Computed values

Formula & Space group & Case & Theory & Remark & Result \\
\hline
Cd$_4$Se$_2$STe & #6 & - & LDA & doubtful: it includes the strain energy of another functional's geometry & energy of mixing from Cd4Se3Te and Cd4S3Te in the Pmm2 structure 3.174 meV/atom \\
Ti$_2$O & - & film with its surfaces parallel to the (10$\bar{1}$1) planes, approx. thickness 11 Å, Ag instead of the outermost Ti & LDA & - & work function 4.6 eV \\
CoPt & - & film with its surfaces parallel to the (001) planes, t$_{film}$ ≈ 9 Å, surface ∥ parent {10-10}_hex & PW91 & - & density of states within about 0.2 eV of the Fermi level 1.246 states/eV per atom; spin polarisation near the Fermi level -65.90 %; largest spin moment on one atom 1.966 μB \\
ordered In$_{0.5}$Al$_{0.5}$N & #156 & $\mathrm{In_{i}}^{0}$, biaxial ε$_∥$ = +1.6%, (0001) plane in the ordered lattice's basis, cell size 36 atoms & r²SCAN & - & theoretical gap between filled and empty levels 0.000 eV \\